Calculated properties

| Compound | Symmetry | System | Method | Remark | Result |
|---|---|---|---|---|---|
| Pb2AlTaO6 | Fm-3m | neutral vacant lead site, periodic cell with 30 atoms | HSE06 hybrid DFT | - | mean radial displacement of the defect's first coordination shell (positive outward) 0.064 Å; displacement d_max of the most displaced host atom 0.674 Å |
| Ti3Pt2NiSi3(010) surface | Imm2 | film thickness 12.2 Å | r2SCAN meta-GGA | - | surface formation energy 2.23 J m⁻² |
| Cs3SO4F | P-43m | - | optPBE-vdW | - | calculated largest gap near E_F 4.579 eV; calculated energy gap between occupied and unoccupied states 4.579 eV |
| VTi3C3N | R3m | - | HSE06 hybrid DFT | doubtful: it includes the strain energy of another functional's geometry | formation energy from the elements -1.15 eV/atom |
| KAlTi2O6 | C2/c | - | r2SCAN meta-GGA | - | formation energy from the elements -3.15 eV/atom |
| Au4Cu2Li3 | C2/m | - | HSE06 hybrid DFT | - | formation energy from the elements -0.33 eV/atom |
| Mg3YPd4 | P4/mmm | neutral vacant palladium site, vs. pure elements, 32 atoms/cell | DFT (PBEsol) | - | defect formation energy 1.60 eV |
| H3GaNF3 | C2 | substitutional phosphorus on the nitrogen site, on 1 of 6 sublattice sites | CAM-B3LYP | - | calculated largest gap near E_F 9.236 eV; calculated energy gap between occupied and unoccupied states 9.236 eV |
| RuCuZn2 | Fm-3m | (110) surface, 8.3 Å film | rVV10 | doubtful: it includes the strain energy of another functional's geometry | surface formation energy 1.48 J m⁻² |
| Hf5In2(100) surface | C2/m | film thickness 12.6 Å | DFT (PBEsol) | - | surface formation energy 2.02 J m⁻² |
| manganous carbonate (MnCO3) | P2/c | substitutional germanium on the carbon site, on 1 of 6 sublattice sites | r2SCAN meta-GGA | not the ground state | total magnetic moment per cell 30 μB; largest local magnetic moment (spin contribution) 4.384 μB |
| Ca3MnGa3Ge2 | P-62m | (10-10) surface, 6.0 Å film | HSE06 hybrid DFT | doubtful: it includes the strain energy of another functional's geometry | surface formation energy 1.02 J m⁻² |